{"compound": "intermediate in the gas-phase ligand-exchange reaction Ti(CH3)2Cl2 + Al(CH3)3 → Ti(CH3)3Cl + Al(CH3)2Cl", "system": "on the singlet surface, new bonds made with the old ones still present", "method": "ωB97X-D3(BJ)", "d(Al–Cl) for the bond formed by the reaction [angstrom]": 2.27, "Al-Cl Mayer bond order (bond formed by the reaction)": 0.62}
{"compound": "pre-reaction complex of the gas-phase ligand exchange GeCl2(CH3)2 + Al(CH3)3 → GeCl(CH3)3 + Al(CH3)2Cl", "system": "calculated as a singlet", "method": "ωB97X-D3(BJ)", "d(Al–Cl) for the bond formed by the reaction [angstrom]": 2.56, "Al-Cl Mayer bond order (bond formed by the reaction)": 0.32}